With HSE06, we obtain for In_Hg (site 3 of 5) in ZnHg₅Te₆ [#156] (substitution level 1/15) a computed gap between filled and empty levels of 0.000 eV.
With r2SCAN, we obtain for Hf2Ni [I4/mcm] an energy of formation of -0.32 eV per atom.
Calculations on Ba_Sr in SnSrS₂ [#8] (12.5% Ba substitution) with HSE06 yield a computed widest gap near the Fermi level of 0.981 eV and a computed gap between filled and empty levels of 0.981 eV.
Calculations on BaBiSbB2O7 [R3] with MACE-MPA-0+D3(BJ) (machine-learned potential) yield a highest zone-centre vibration of the computed cell of 961.9 cm⁻¹.